Compound  Symmetry  Case  Method  Remark  Result
Sn on Si's site near the interface of SiO2 on Si3N4  -  1.2 Å into the amorphous SiO2 from interface 2, at a site bonded to 1 N + 3 O, Fermi level at the VBM of amorphous Si3N4, against grey Sn and Si  r²SCAN  one site in one model; not checked against measurements  formation energy (charge 0) 4.24 eV; formation energy (charge -1) 6.08 eV; formation energy (charge -2) 8.32 eV
beta-Ga2O3  C2/m  nearest-neighbor Va_{O}–N_{O} pair, at O sites with 4 Ga neighbors (average 2.01 Å) and 4 Ga neighbors (average 2.01 Å), spin moment 1 μB in the +2 charge state and 0 μB in the +1 charge state, with the +2 charge state in a metastable structure  r²SCAN  the host also self-traps holes; such barriers missed their lab check, and real ones can be far lower  classical capture barrier from the configuration-coordinate curves (hole capture at charge +1) 0.19 eV
3-atom Ti nanocluster on a bare rutile TiO2(110) support  -  most favorable adsorption geometry found, cluster unreacted with the surface  r²SCAN+rVV10  this method missed its lab check; the intact adatom is only metastable; rests on an intact structure that is metastable against reacting with the surface; the flat form may be barely stable, or a saddle; depends on the slab's thickness  binding energy per atom against isolated adatoms (positive if bound) -0.36 eV; energy to detach one atom as an isolated adatom -0.65 eV
Ir(acac)(CO)2* → Ir(CH3C(O)CC(CH3)O)(CO)2* + H* on Ir(111) with 11.2 preadsorbed Al atoms per nm²  -  1.61 nm² cell, acac: acetylacetonate  RPBE//rev-vdW-DF2  the barrier may be far too high, as the path may not begin at the reactant's lowest pose; the surface itself rearranges; the search may have missed a lower arrangement of the layer; the barrier may be too low, as DFT didn't follow the whole path  energy of the transition state relative to the gas-phase reactant -0.16 eV
amorphous Ga-Zn mixed oxide with a molar Ga-to-Zn ratio of 1:2  -  O atom (bonded to 4 Zn; 3.16 Å from the defect) at an O vacancy holding two H (charge +2; as one H on metal and a hydroxyl; the missing O was bonded to 4 Zn; nearest metals Zn at 1.8 Å, Zn at 1.9 Å, Zn at 2.1 Å, Zn at 2.4 Å and Zn at 3.4 Å)  HSE06 on r²SCAN geometries  such values missed their lab check; a learned potential made the glass; the sign means little, as η is near 1  quadrupole coupling C_Q of ¹⁷O 2.29 MHz
amorphous Ga-Zn oxide (Ga:Zn = 5:1)  -  O atom (bonded to 2 Ga and 1 Zn; 3.32 Å from the defect) at an O vacancy holding two H (charge 0; as two H on metals; the missing O was bonded to 3 Ga; nearest metals Ga at 1.7 Å, Ga at 1.9 Å, Ga at 2.1 Å, Zn at 2.9 Å and Ga at 3.0 Å)  LAK on r²SCAN geometries  such values missed their lab check; a learned potential made the glass  quadrupole coupling C_Q of ¹⁷O 4.66 MHz
Ge-I  -  nearest-neighbor N_{Ge}–In_{Ge} pair, at the measured lattice, charge -1, spin 1/2, about C3v symmetry, nucleus: Ge with 4 Ge at 2.44 to 2.50 Å, 2.5 Å from the atom with the most spin, mean of 6 alike  PBEsol on HSE06 geometries  the cell is far too small for this state; sensitive to the k-mesh  net spin on the atom (in its Voronoi cell) 0.017 electrons
single Au adatom on clean MgO(100)  -  -  HSE06//r²SCAN+rVV10  the same calculation in r2SCAN+rVV10 missed its lab check on barriers  hopping diffusion barrier in the easiest direction 0.317 eV